Simulation summary

When barium chromium niobium oxide (Ba₂CrNbO₆) (P6₃/mmc, no. 194) is calculated with r2SCAN+U, the magnitude of e²qQ/h at the Nb site is 11.8 MHz and the highest pure quadrupole resonance frequency of niobium is 1.96 MHz.
When sodium manganese titanium fluoride (Na₂MnTiF₈) (Cmmm, no. 65) is calculated with r2SCAN+U, the magnitude of e²qQ/h at the Mn site is 102 MHz, the highest pure quadrupole resonance frequency of manganese is 29.7 MHz, the EFG Vzz (Ti) is 2.82 ×10²¹ V/m², the quadrupole asymmetry parameter for titanium is 0.50, the magnitude of e²qQ/h at the Ti site is 16.9 MHz and the highest pure quadrupole resonance frequency of titanium is 3.52 MHz.
We ran r2SCAN+rVV10 on TiKPSe₅ (C2/m, no. 12) and found that its magnitude of e²qQ/h at the Ti site is 16.4 MHz, its highest pure quadrupole resonance frequency of titanium is 3.46 MHz, its EFG Vzz (P) is 1.88 ×10²¹ V/m² and its quadrupole asymmetry parameter for phosphorus is 0.89.
We ran r2SCAN+rVV10 on strontium manganese indium selenide (Sr₂MnInSe₅) (Cmc2₁, no. 36) and found that its magnitude of e²qQ/h at the In site is 184 MHz and its highest pure quadrupole resonance frequency of indium is 28.6 MHz.
When Rb₂CaC₂O₆ (R-3m, no. 166) is calculated with r2SCAN, the magnitude of e²qQ/h at the O site is 7.72 MHz and the highest pure quadrupole resonance frequency of oxygen is 2.04 MHz.
We ran r2SCAN on K₂MgWO₁₀P₂ (P4₁2₁2, no. 92) and found that its magnitude of e²qQ/h at the Mg site is 3.48 MHz, its highest pure quadrupole resonance frequency of magnesium is 0.963 MHz, its EFG Vzz (W) is 23.2 ×10²¹ V/m², its quadrupole asymmetry parameter for tungsten is 0.65, its EFG Vzz (P) is 3.41 ×10²¹ V/m² and its quadrupole asymmetry parameter for phosphorus is 0.81.
We ran r2SCAN+U on ZnCuGe₂O₆ (C2/c, no. 15) and found that its magnitude of e²qQ/h at the Zn site is 30.9 MHz, its highest pure quadrupole resonance frequency of zinc is 9.22 MHz, its EFG Vzz (Ge) is -7.97 ×10²¹ V/m², its quadrupole asymmetry parameter for germanium is 0.39, its magnitude of e²qQ/h at the Ge site is 37.8 MHz and its highest pure quadrupole resonance frequency of germanium is 6.22 MHz.
We ran r2SCAN+rVV10 on C6H10N4O8S2Zn (P-1) and found that its magnitude of e²qQ/h at the S site is 1.50 MHz and its highest pure quadrupole resonance frequency of sulfur is 0.790 MHz.
We ran r2SCAN+rVV10 on Cs₅Sb₂Br₂ (Cmce, no. 64) and found that its magnitude of e²qQ/h at the Br site is 3.78 MHz and its highest pure quadrupole resonance frequency of bromine is 1.95 MHz.
We ran r2SCAN+U on yttrium chromium ruthenium oxide (Y₂CrRuO₇) (Imma, no. 74) and found that its magnitude of e²qQ/h at the Ru site is 89.4 MHz and its highest pure quadrupole resonance frequency of ruthenium is 26.5 MHz.
When La₃TeO₆Cl₃ (P6₃/m, no. 176) is calculated with r2SCAN, the magnitude of e²qQ/h at the O site is 6.39 MHz and the highest pure quadrupole resonance frequency of oxygen is 1.89 MHz.
When the Sc-Ni-Rh-Ga compound Sc₃NiRh₂Ga₃ (P-62m, no. 189) is calculated with r2SCAN, the magnitude of e²qQ/h at the Ni site is 15.1 MHz, the highest pure quadrupole resonance frequency of nickel is 7.54 MHz, the EFG Vzz (Rh) is 10.3 ×10²¹ V/m², the quadrupole asymmetry parameter for rhodium is 0.00, the EFG Vzz (Ga) is 2.31 ×10²¹ V/m² and the quadrupole asymmetry parameter for gallium is 0.35.
When the Sr-Mg-Cu compound Sr₂MgCu₂ (P4/mbm, no. 127) is calculated with r2SCAN, the magnitude of e²qQ/h at the Mg site is 2.62 MHz, the highest pure quadrupole resonance frequency of magnesium is 0.785 MHz, the EFG Vzz (Cu) is 3.32 ×10²¹ V/m², the quadrupole asymmetry parameter for copper is 0.19, the magnitude of e²qQ/h at the Cu site is 17.7 MHz and the highest pure quadrupole resonance frequency of copper is 8.88 MHz.
We ran r2SCAN+rVV10 on CuCrP₂S₆ (CCPS) (P2₁/c, no. 14) and found that its magnitude of e²qQ/h at the Cr site is 3.69 MHz and its highest pure quadrupole resonance frequency of chromium is 2.09 MHz.
When sodium niobium oxide (NaNbO₂) (P6₃/mmc, no. 194) is calculated with r2SCAN, the magnitude of e²qQ/h at the Nb site is 28.1 MHz, the highest pure quadrupole resonance frequency of niobium is 4.68 MHz, the EFG Vzz (O) is -1.85 ×10²¹ V/m², the quadrupole asymmetry parameter for oxygen is 0.00, the magnitude of e²qQ/h at the O site is 1.15 MHz and the highest pure quadrupole resonance frequency of oxygen is 0.344 MHz.
When Cu2Au6In (C2/m) is calculated with r2SCAN, the magnitude of e²qQ/h at the In site is 86.1 MHz and the highest pure quadrupole resonance frequency of indium is 13.1 MHz.
When CeNiB₂O₆ (R-3, no. 148) is calculated with r2SCAN+U, the magnitude of e²qQ/h at the B site is 2.66 MHz, the highest pure quadrupole resonance frequency of boron is 1.33 MHz, the EFG Vzz (O) is -5.45 ×10²¹ V/m², the quadrupole asymmetry parameter for oxygen is 0.73, the magnitude of e²qQ/h at the O site is 3.37 MHz and the highest pure quadrupole resonance frequency of oxygen is 0.932 MHz.
We ran r2SCAN+rVV10 on potassium sodium bismuth bromide (K₂NaBiBr₆) (P2₁/c, no. 14) and found that its magnitude of e²qQ/h at the Na site is 0.488 MHz, its highest pure quadrupole resonance frequency of sodium is 0.261 MHz, its EFG Vzz (Bi) is 2.95 ×10²¹ V/m², its quadrupole asymmetry parameter for bismuth is 0.69, its magnitude of e²qQ/h at the Bi site is 30.1 MHz and its highest pure quadrupole resonance frequency of bismuth is 4.83 MHz.
When the Ba-Ca-Ag compound BaCaAg₁₇ (R3m, no. 160) is calculated with r2SCAN, the magnitude of e²qQ/h at the Ca site is 0.596 MHz and the highest pure quadrupole resonance frequency of calcium is 0.128 MHz.
We ran r2SCAN on the Y-Ag-Ga compound Y₂AgGa₂ (P4/mbm, no. 127) and found that its magnitude of e²qQ/h at the Ga site is 35.9 MHz and its highest pure quadrupole resonance frequency of gallium is 18.3 MHz.
We ran r2SCAN+rVV10 on lanthanum nickel ruthenium chloride (La₆NiRu₂Cl₃) (C2/m, no. 12) and found that its magnitude of e²qQ/h at the Ru site is 66.4 MHz and its highest pure quadrupole resonance frequency of ruthenium is 19.9 MHz.
We ran r2SCAN on NbAsO₄ (Pna2₁, no. 33) and found that its magnitude of e²qQ/h at the As site is 191 MHz and its highest pure quadrupole resonance frequency of arsenic is 95.9 MHz.
When the Zr-Pd-Sn compound ZrPdSn (Pnma, no. 62) is calculated with r2SCAN, the magnitude of e²qQ/h at the Pd site is 27.8 MHz, the highest pure quadrupole resonance frequency of palladium is 7.95 MHz, the EFG Vzz (Sn) is 7.88 ×10²¹ V/m² and the quadrupole asymmetry parameter for tin is 0.12.
When barium indium germanide (Ba₂In₆Ge₃) (P-62m, no. 189) is calculated with r2SCAN, the magnitude of e²qQ/h at the Ge site is 34.6 MHz and the highest pure quadrupole resonance frequency of germanium is 5.45 MHz.
When the Sc-Zn-Ga compound ScZnGa (P6₃mc, no. 186) is calculated with r2SCAN, the magnitude of e²qQ/h at the Zn site is 8.67 MHz, the highest pure quadrupole resonance frequency of zinc is 2.60 MHz, the EFG Vzz (Ga) is 4.25 ×10²¹ V/m², the quadrupole asymmetry parameter for gallium is 0.00, the magnitude of e²qQ/h at the Ga site is 17.6 MHz and the highest pure quadrupole resonance frequency of gallium is 8.78 MHz.
When lithium lanthanum telluride (Li₃LaTe₃) (R-3, no. 148) is calculated with r2SCAN+rVV10, the magnitude of e²qQ/h at the La site is 4.82 MHz, the highest pure quadrupole resonance frequency of lanthanum is 1.03 MHz, the EFG Vzz (Te) is 3.67 ×10²¹ V/m² and the quadrupole asymmetry parameter for tellurium is 0.36.
When hexagonal antiperovskite Ba₃SbN is calculated with r2SCAN+rVV10, the magnitude of e²qQ/h at the Sb site is 46.6 MHz, the highest pure quadrupole resonance frequency of antimony is 14.0 MHz, the EFG Vzz (N) is -0.70 ×10²¹ V/m², the quadrupole asymmetry parameter for nitrogen is 0.00, the magnitude of e²qQ/h at the N site is 0.345 MHz and the highest pure quadrupole resonance frequency of nitrogen is 0.259 MHz.
When the Mg-Pd-Zn compound Mg₂Pd₃Zn₂ (Cmmm, no. 65) is calculated with r2SCAN, the magnitude of e²qQ/h at the Zn site is 8.54 MHz and the highest pure quadrupole resonance frequency of zinc is 2.47 MHz.
When bismuth indium tin chloride (BiInSnCl₆) (P-31c, no. 163) is calculated with r2SCAN+rVV10, the magnitude of e²qQ/h at the In site is 13.2 MHz, the highest pure quadrupole resonance frequency of indium is 2.19 MHz, the EFG Vzz (Sn) is 1.82 ×10²¹ V/m², the quadrupole asymmetry parameter for tin is 0.00, the EFG Vzz (Cl) is -8.11 ×10²¹ V/m² and the quadrupole asymmetry parameter for chlorine is 0.76.
We ran r2SCAN on Sr3GaN3 (P63/m) and found that its magnitude of e²qQ/h at the Ga site is 79.0 MHz, its highest pure quadrupole resonance frequency of gallium is 39.5 MHz, its EFG Vzz (N) is 3.94 ×10²¹ V/m², its quadrupole asymmetry parameter for nitrogen is 0.76, its magnitude of e²qQ/h at the N site is 1.95 MHz and its highest pure quadrupole resonance frequency of nitrogen is 1.83 MHz.
We ran r2SCAN on zirconium vanadium phosphide (ZrVP) (P4/nmm, no. 129) and found that its magnitude of e²qQ/h at the V site is 2.37 MHz, its highest pure quadrupole resonance frequency of vanadium is 0.509 MHz, its EFG Vzz (P) is 0.73 ×10²¹ V/m² and its quadrupole asymmetry parameter for phosphorus is 0.00.
We ran r2SCAN on barium magnesium rhodium oxide (Ba₃MgRhO₆) (R-3c, no. 167) and found that its magnitude of e²qQ/h at the O site is 5.33 MHz and its highest pure quadrupole resonance frequency of oxygen is 1.59 MHz.